r2SCAN predicts that HfO2 in the polar orthorhombic Pca2_1 structure with Y replacing 6.25% and Ti replacing 3.12% of the cations, charge-balanced by vacancies on 1.56% of the O sites (stress-free, one quasi-random Hf29Y2TiO63 cell, single domain, axis 1 the long one and 3 along the polarization as counted from fluorite) (remark: not checked against measurements) has a d33 of -1.3 pm/V, a d31 of -4.4 pm/V, a d32 of -1.7 pm/V, a d15 of -3.2 pm/V, a d24 of 7.5 pm/V and a thin-film piezoelectric coefficient d33,f along c, substrate-clamped of -2.97 pm/V. HSE06 predicts that Sc-doped polar orthorhombic (Pca2_1) Hf0.5Zr0.5O2 with Sc on 6.25% of cation sites, compensating vacancies on 1.56% and uncompensated vacancies on 1.56% of the O sites (stress-free, one quasi-random Hf15Zr15Sc2O62 cell, single domain, axis 1 the long one and 3 along the polarization as counted from fluorite) (remark: not checked against measurements) has a d33 of -1.8 pm/V, a d31 of -3.6 pm/V, a d32 of -1.8 pm/V, a d15 of -3.7 pm/V, a d24 of 6.0 pm/V and a thin-film piezoelectric coefficient d33,f along c, substrate-clamped of -3.32 pm/V. PBEsol predicts that polar orthorhombic Hf0.5Zr0.5O2 with Si substituting for 3.12% of the cations (stress-free, one quasi-random Zr16Hf15SiO64 cell, single domain, axis 1 the long one and 3 along the polarization as counted from fluorite) (remark: not checked against measurements) has a d33 of -1.7 pm/V, a d31 of -2.4 pm/V, a d32 of -2.5 pm/V, a d15 of -2.1 pm/V, a d24 of 9.2 pm/V and a thin-film piezoelectric coefficient d33,f along c, substrate-clamped of -3.40 pm/V. LDA gives wurtzite GaN with Yb on 33.3% of the cation sites (stress-free, one quasi-random Ga32Yb16N48 cell, single domain) (remark: the same calculation in r2SCAN+rVV10 missed its lab check) a d33 of 16.5 pm/V, a d31 of -6.8 pm/V, a d15 of -4.7 pm/V and a thin-film piezoelectric coefficient d33,f along c, substrate-clamped of 8.67 pm/V.